Computed values

(100)-(2×1) Si$_{0.5}$Ge$_{0.5}$ with one H on each dimer atom, etch step (*Ge)(*GeH)(*Si)SiH + HCl(g) → (*Ge)(*GeH)(*Si)SiCl + H2(g) (HCl replacing H), site with one Si atom initially bonded to one H (1.49 Å), one Si (2.36 Å) and two Ge (2.40, 2.45 Å), 1.22 nm² surface cell by HSE06-D3(BJ)//r2SCAN+rVV10 (remark: r2SCAN+rVV10 missed its lab check on barriers; one random arrangement of the alloy) → activation energy E$_a$, referenced to the adsorbed state 1.25 eV, energy of the transition state relative to the isolated reactants 1.03 eV, reverse barrier height referenced to the adsorbed products 1.92 eV, overall barrier including desorption (largest rise from any state to a later one) 1.25 eV
otherwise H-covered Si(001)-2×1, reaction Si2Cl6(g) → Si2Cl5* + Cl* (dissociative adsorption) at the two atoms of one dimer (bare Si and bare Si), 2.36 nm² cell by HSE06-D3(BJ)//r2SCAN+rVV10 with a ωB97M-V cluster correction (remark: r2SCAN+rVV10 missed its lab check on barriers) → forward barrier from the adsorbed state 0.26 eV, ΔE‡ relative to separated reactants -0.40 eV, reverse barrier 2.52 eV, effective barrier (largest climb from any state to a later one along the reaction path) 0.26 eV